Computed values

Ta<sub>8</sub>Pt in #69, zirconium at the tantalum position (Zr<sub>Ta</sub>) (next to 8 Ta), 1 of 32 replaced | DFT (PBEsol) | density of states within about 0.4 eV of the Fermi level: 0.899 states/eV per atom
Na5H4F in C2/m | PET-MAD-S 1.6 (machine-learned potential) | formation energy: -0.8 eV/atom
Cu (copper) | PBEsol+SOC | density of states within about 0.4 eV of the Fermi level: 0.299 states/eV per atom
rhombohedral trinickel diselenide(10-10) slab in #155, t<sub>film</sub> = 5.1 Å | MS1 | density of states within about 0.2 eV of the Fermi level: 0.797 states/eV per atom
Ga<sub>3</sub>Al<sub>2</sub>P<sub>3</sub>Sb<sub>2</sub>(11-20) slab in #160, t<sub>film</sub> = 4.0 Å | DFT (PBEsol) | electron affinity: 3.7 eV
Ag<sub>2</sub>ZnSnS<sub>3</sub>Te in #1, arsenic at the sulfur position (As<sub>S</sub>) (site 2 of 2), 1 of 15 replaced | SevenNet-l3i5 (machine-learned potential) | substitution energy: 1.1 eV
HfCoSi in I4/mmm, (100) surface, 5.5 Å film | hybrid DFT (HSE06) | work function: 4.2 eV
SrRuIrGa<sub>2</sub>(100) slab in #119, t<sub>film</sub> = 8.5 Å | HSE03 (remark: doubtful: it includes the strain energy of another functional's geometry) | surface energy: 1.5 J/m2
MnAl (manganese aluminum) in #123 | PBEsol+DMFT | largest lasting moment of a d shell in the paramagnet: 2.236 μB | largest instantaneous moment of a d shell: 2.744 μB
Ta<sub>2</sub>NiPd<sub>3</sub>Au<sub>2</sub> in #21 | EAM (force field) (remark: doubtful: it relaxed to a cell whose proportions differ from the given one's by over 8%) | transverse speed of sound in a polycrystal: 1.107 km/s | elastic Debye temperature: 148.4 K
VGe<sub>2</sub> (vanadium digermanide) in #139, (100) surface plane, t<sub>film</sub> = 6.5 Å | hybrid DFT (HSE06) | density of states within about 0.2 eV of the Fermi level: 0.429 states/eV per atom
CaInBr<sub>3</sub>(010) slab in #63, t<sub>film</sub> = 13.8 Å | HLE17 | electron affinity: 3.3 eV
BaAu3Si in P4/nmm | DFT (r2SCAN) | density of states within about 0.4 eV of the Fermi level: 0.405 states/eV per atom
CsRbTeSe in #156, antimony at the tellurium position (Sb<sub>Te</sub>), 1 of 9 replaced | DFT (LDA) (remark: doubtful: it includes the strain energy of another functional's geometry) | substitution energy: 1.5 eV
Ru<sub>2</sub>Co<sub>3</sub>Ni<sub>5</sub> in #156 | vdW-DF-C09 (remark: doubtful: it includes the strain energy of another functional's geometry) | formation energy: 0.1 eV/atom
Mn3Sn2S2 in R-3m, neutral Sn vacancy (6-fold site), 28-atom cell | DFT (LDA) | net spin moment of the cell: 24 μB | largest spin moment on one atom: 2.297 μB
Mg<sub>3</sub>Cd<sub>2</sub>Zn<sub>3</sub>O<sub>8</sub> in #6, indium at the zinc position (In<sub>Zn</sub>) (site 3 of 3), 1 of 6 replaced | DFT (LDA) (remark: doubtful: it includes the strain energy of another functional's geometry) | substitution energy: 0.3 eV
Sc<sub>3</sub>Pd<sub>2</sub>Zn<sub>3</sub>(10-10) slab in #189, t<sub>film</sub> = 6.0 Å | HISS+SOC (remark: doubtful: it includes the strain energy of another functional's geometry) | surface energy: 1.6 J/m2
NaHf<sub>2</sub>VF<sub>11</sub> in #12 | DFT (PBEsol) | computed widest gap near the Fermi level: 5.398 eV | computed gap between filled and empty levels: 1.483 eV
Ge<sub>4</sub>SeTe<sub>3</sub> in #8, bromine at the selenium position (Br<sub>Se</sub>), 1 of 4 replaced | N12 | substitution energy: 0.6 eV
Sr<sub>2</sub>CaLaTe<sub>4</sub> in #10 | DFT (r2SCAN) | density: 5.088 g/cm³ | mean distance to the nearest neighbour: 3.251 Å | lattice constant a: 8.033 Å | lattice constant b: 4.618 Å | lattice constant c: 8.063 Å | β of the conventional cell: 109.4 °
Sr<sub>4</sub>AsP<sub>3</sub>F<sub>4</sub> in #8 | PET-MAD-S 1.6 (machine-learned potential) | volume: 20 Å³/atom
Hf<sub>4</sub>ZrRh(110) slab in #123, t<sub>film</sub> = 9.1 Å | PET-OMat-S (machine-learned potential) | surface energy: 1.5 J/m2
hexagonal gallium sesquisulfide, gold at the gallium position (Au<sub>Ga</sub>) (site 1 of 2), 1 of 12 replaced | hybrid DFT (HSE06) | substitution energy: 3.1 eV